First-principles data

FeScO3 [Pnma] | r²SCAN | density ρ: 4.83 g cm⁻³ | energy relative to competing phases: 55 meV per atom | cohesive energy Ec: 6.16 eV/atom
BeMn2F6 [#142] | r2SCAN+U | computed energy gap: 5.0 eV
In2WN4 [P21/c] | r²SCAN | mean atomic volume: 17 A^3/atom
SrCoGe [I41md], (110) surface | r²SCAN | workfunction: 3.2 eV